First-principles data

Hg₃STe₂(100) (Cmc2₁, No. 36), 20.0 Å film
functional: DFT (LDA)
electron affinity: 4.84 eV

SnSiGe2 (P-3m1), (10-10) surface, 10.7 Å film, hydrogen-capped
functional: DFT-PBEsol
electron affinity: 4.04 eV

CsMnBiCl₆ (cesium manganese bismuth chloride) (P312, No. 149), (112̄0)-oriented surface, 10.2 Å film
functional: DFT-PBEsol
electron affinity: 3.68 eV

FrScSe₂ (francium scandium selenide) (P6₃/mmc, No. 194), (112̄0)-oriented surface, 8.0 Å film
functional: vdW-DF2
electron affinity: 2.56 eV

Bi3AsS3 (P21/m), (010) surface, 10.3 Å film
functional: DFT (LDA)
electron affinity: 4.67 eV

RhPoAt (C2/m, No. 12), nanosheet, 1 layer
functional: N12-SX
electron affinity: 3.37 eV

CdSnBi2 (I-42d), (110) surface, 4.7 Å film
functional: DFT-HSE06
electron affinity: 3.97 eV

Pb₆S₂SeTe₃(010) (C2/m, No. 12), 19.7 Å film
functional: DFT-PBEsol
electron affinity: 4.18 eV

Sr₂VN₃ (strontium vanadium nitride) (C2/c, No. 15), (001)-oriented surface, 6.1 Å film
functional: DFT-r2SCAN
electron affinity: 1.85 eV

P₂S₃ (Pmn2₁, No. 31), nanosheet, 2 layers
functional: OFR2
electron affinity: 3.47 eV

In₂Al₃P₄Sb(112̄0) (R3m, No. 160), 4.1 Å film
functional: TASK
electron affinity: 3.02 eV

Cs2SnZn2Te4 (C2/m), (010) surface, 9.0 Å film
functional: vdW-DF3-opt1
electron affinity: 3.05 eV

CuV₂F₁₂ (copper vanadium fluoride), O_{F} (site 6 of 6) in a sheet, 8.33% O
functional: DFT-PBEsol
remark: doubtful
electron affinity: 7.91 eV

ZnSe (zinc selenide) (R3m, No. 160), (112̄0)-oriented surface, 4.0 Å film
functional: DFT-PBEsol
electron affinity: 3.28 eV
experiment: ZnSe (F-43m): electron affinity 4.06 eV

orthorhombic BaVS₃(010), 5.7 Å film
functional: DFT-r2SCAN
remark: doubtful: this method may have relaxed the cell to another structure than the given one
electron affinity: 3.07 eV

Cd₄HgS₄Se(112̄0) (R3m, No. 160), 4.2 Å film
functional: r²SCAN+D3(BJ)
electron affinity: 3.86 eV